At the r2SCAN+rVV10 level, CaCu8As4 (I4/m) (remark: doubtful: it includes the strain energy of another functional's geometry) shows a formation enthalpy of -0.21 eV per atom. At the hybrid DFT (HSE06) level, Al2ScLu5N (I4mm, tetragonal) shows a formation enthalpy of -0.61 eV per atom. At the DFT (r2SCAN) level, ZnCdS2 (Pm) shows a formation enthalpy of -0.88 eV per atom. At the DFT-PBEsol level, Na4C4P3N (Fmm2, orthorhombic) shows a formation enthalpy of 0.53 eV per atom.